Computed values

| compound | space group | case | theory | remark | result | lab value |
|---|---|---|---|---|---|---|
| KRbNa2Cd2Te4 | C222 | - | DFT (r2SCAN) | - | largest normal-mode wavenumber at the simulation cell's Brillouin-zone center 218.2 cm⁻¹; mixing energy relative to RbNaCdTe2 and KNaCdTe2 in the I-4m2 structure 0.572 meV/atom | - |
| monoclinic TaCa2O3 | No. 12 | in the unit cell of Ca2VO3 | MACE-MPA-0 (machine-learned potential) | - | largest normal-mode wavenumber at the simulation cell's Brillouin-zone center 414.9 cm⁻¹ | - |
| tetragonal Ga2Ni2NbTa | No. 115 | - | DFT (PBEsol) | - | largest normal-mode wavenumber at the simulation cell's Brillouin-zone center 281.7 cm⁻¹; mixing energy relative to TaNiGa and NbNiGa in the F-43m structure -0.298 meV/atom | - |
| orthorhombic GaAlW4 | No. 65 | - | DFT (r2SCAN) | - | largest normal-mode wavenumber at the simulation cell's Brillouin-zone center 352.1 cm⁻¹; mixing energy relative to W2Al and W2Ga in the I4/mmm structure 2.987 meV/atom | - |
| orthorhombic TaTlCsSI5 | No. 44 | - | DFT (r2SCAN) | - | largest normal-mode wavenumber at the simulation cell's Brillouin-zone center 483.1 cm⁻¹ | - |
| NaLi2Sb | Fm-3m | - | DFT (PBEsol) | - | largest normal-mode wavenumber at the simulation cell's Brillouin-zone center 358.2 cm⁻¹; mixing energy relative to Li3Sb and Na3Sb in the Fm-3m structure -16.70 meV/atom | - |
| tetragonal lithium metaborate | No. 122 | - | SOGGA | - | largest normal-mode wavenumber at the simulation cell's Brillouin-zone center 961.1 cm⁻¹ | - |
| tetragonal BeNaAs | No. 129 | - | DFT (r2SCAN) | - | largest normal-mode wavenumber at the simulation cell's Brillouin-zone center 541.2 cm⁻¹ | - |
| monoclinic Mg2Ca2Si3Ge3 | No. 6 | - | DFT (r2SCAN) | - | largest normal-mode wavenumber at the simulation cell's Brillouin-zone center 392.2 cm⁻¹; mixing energy relative to CaMgSi3 and CaMgGe3 in the Pmn21 structure -32.60 meV/atom | - |
| rhombohedral nickel carbodiimide | No. 166 | -4.5% biaxial strain in (0001), no Poisson relaxation | DFT (PBEsol) | - | largest normal-mode wavenumber at the simulation cell's Brillouin-zone center 2008 cm⁻¹ | - |
| Ru | Fm-3m | - | DFT (r2SCAN) | - | largest normal-mode wavenumber at the simulation cell's Brillouin-zone center 139.9 cm⁻¹; ν (Hill average) 0.260; polycrystalline longitudinal sound velocity 6.914 km/s; speed of sound (shear waves, polycrystal) 3.939 km/s; θD^el 546.0 K | Ru (A3, P63/mmc): Debye temperature 580 K; Ru (P63/mmc): transverse speed of sound 3.668 km/s (polycrystal, 293 K); Ru (hcp, P63/mmc): Poisson's ratio 0.25, longitudinal speed of sound 6530 m/s (293 K) |
| Sn6SiS2O6 | R3m | - | rVV10 | - | largest normal-mode wavenumber at the simulation cell's Brillouin-zone center 819.1 cm⁻¹ | - |
| tetragonal copper aluminum disulfide | No. 84 | - | DFT (PBEsol) | - | largest normal-mode wavenumber at the simulation cell's Brillouin-zone center 502.9 cm⁻¹ | - |
| SnGeSi | Cm | - | DFT (PBEsol) | doubtful: it relaxed to a cell whose proportions differ from the given one's by over 8% | largest normal-mode wavenumber at the simulation cell's Brillouin-zone center 423.5 cm⁻¹; mixing energy relative to Ge2Si and Sn2Si in the Imma structure 9.131 meV/atom | - |
| Zn2Si2AsP3 | C2 | - | DFT (PBEsol) | - | largest normal-mode wavenumber at the simulation cell's Brillouin-zone center 479.4 cm⁻¹; mixing energy relative to ZnSiP2 and ZnSiAs2 in the I-42d structure 3.840 meV/atom | - |
| tetragonal yttrium oxyselenide | No. 139 | - | hybrid DFT (HSE06) | - | largest normal-mode wavenumber at the simulation cell's Brillouin-zone center 635.1 cm⁻¹ | - |
| orthorhombic indium arsenate | No. 65 | - | HISS | - | largest normal-mode wavenumber at the simulation cell's Brillouin-zone center 866.2 cm⁻¹ | - |
| monoclinic GdSiO | No. 12 | -2% uniaxial strain parallel to [11-20] | MACE-MPA-0 (machine-learned potential) | - | largest normal-mode wavenumber at the simulation cell's Brillouin-zone center 481.4 cm⁻¹; elastic strain energy 3.615 meV/atom; uniaxial stress (tension positive) -3.269 GPa | - |
| tetragonal LiRbSe | No. 129 | - | DFT (r2SCAN) | - | largest normal-mode wavenumber at the simulation cell's Brillouin-zone center 357.3 cm⁻¹ | - |
| TiSeHI | Cm | - | HSE06+D3 | - | largest normal-mode wavenumber at the simulation cell's Brillouin-zone center 1012 cm⁻¹ | - |
| MgAl2SeS3 | Cm | - | DFT (r2SCAN) | - | largest normal-mode wavenumber at the simulation cell's Brillouin-zone center 476.7 cm⁻¹; mixing energy relative to MgAl2Se4 and MgAl2S4 in the P-42m structure 3.957 meV/atom | - |
| monoclinic PtNiGeO6 | No. 8 | - | r2SCAN+rVV10 | - | largest normal-mode wavenumber at the simulation cell's Brillouin-zone center 642.7 cm⁻¹; mixing energy relative to Ni2GeO6 and Pt2GeO6 in the C2/m structure 12.07 meV/atom | - |
| MgAsSe3 | R-3 | - | r2SCAN+D3(BJ) | - | largest normal-mode wavenumber at the simulation cell's Brillouin-zone center 308.9 cm⁻¹ | - |
| tetragonal SnCuLiMgS4 | No. 82 | - | hybrid DFT (HSE06) | - | largest normal-mode wavenumber at the simulation cell's Brillouin-zone center 374.7 cm⁻¹; mixing energy relative to MgCu2SnS4 and MgLi2SnS4 in the I-42m structure 1.133 meV/atom | - |
| ScGaCu2O4 | P-3m1 | 1 + 1 superlattice | DFT (r2SCAN) | - | largest normal-mode wavenumber at the simulation cell's Brillouin-zone center 755.9 cm⁻¹ | - |
| orthorhombic PTaO4 | No. 38 | - | DFT (PBEsol) | - | largest normal-mode wavenumber at the simulation cell's Brillouin-zone center 1087 cm⁻¹ | - |
| triclinic SnCdAgCuSTe3 | No. 1 | - | DFT (PBEsol) | - | largest normal-mode wavenumber at the simulation cell's Brillouin-zone center 295.4 cm⁻¹; mixing energy relative to Ag2CdSnSTe3 and Cu2CdSnSTe3 in the Cm structure -2.641 meV/atom | - |
| monoclinic Ni4Ti2ZrHfGe4 | No. 6 | - | hybrid DFT (HSE06) | - | largest normal-mode wavenumber at the simulation cell's Brillouin-zone center 297.9 cm⁻¹; mixing energy relative to HfTiNi2Ge2 and ZrTiNi2Ge2 in the R3m structure 0.070 meV/atom | - |
| tetragonal In4NPSb2 | No. 82 | - | DFT-LDA | - | largest normal-mode wavenumber at the simulation cell's Brillouin-zone center 485.7 cm⁻¹ | - |
| trigonal K3RbSeSO6 | No. 156 | - | DFT (PBEsol) | - | largest normal-mode wavenumber at the simulation cell's Brillouin-zone center 939.0 cm⁻¹ | - |
| As4Se3SBr4 | Cm | - | HSE06+D3 | - | largest normal-mode wavenumber at the simulation cell's Brillouin-zone center 360.9 cm⁻¹; mixing energy relative to AsSeBr and AsSBr in the P21/m structure -1.173 meV/atom | - |
| Sn6SiGe5 | Cm | - | DFT (r2SCAN) | - | largest normal-mode wavenumber at the simulation cell's Brillouin-zone center 366.1 cm⁻¹; mixing energy relative to SnGe and SnSi in the Imm2 structure -1.267 meV/atom | - |